Simulation summary

F₆GaNaTl₂ (space group Fm3̄m, No. 225) was studied in DFT-HSE06, where its computed direct gap E_g^dir equals 5.53 eV.

Within DFT-HSE06, LuNaO₂ (space group I4₁/amd, No. 141) is found to have a computed direct gap E_g^dir of 5.73 eV.

Within DFT-HSE06, layered perovskite rubidium lanthanum tantalate is found to have a computed direct gap E_g^dir of 4.07 eV, a density ρ of 6.84 g/cc and a decomposition energy (negative if stable) of 15 meV/atom.

EuHf₂O₆Sr (space group Cmmm, No. 65) was studied in DFT-r2SCAN, where its computed direct gap E_g^dir equals 0.31 eV.

F₃Pb (space group P4₂/mcm, No. 132) was studied in r²SCAN+rVV10, where its computed direct gap E_g^dir equals 2.25 eV.

Te₄Y₂Zn (space group Fd3̄m, No. 227) was studied in HSE06+D3, where its computed direct gap E_g^dir equals 0.22 eV and its density ρ equals 5.63 g/cc.

Within DFT-HSE06, Br₇KPd₃ (space group P2, No. 3) is found to have a computed direct gap E_g^dir of 2.26 eV.

Within DFT-HSE06, KAg2AsO4 (space group I-42m) is found to have a computed direct gap E_g^dir of 2.77 eV.